First-principles data

formula  symmetry  functional  cell volume per atom [Å3/atom]
TaOIBrCl  C2/m  r2SCAN+rVV10  26.6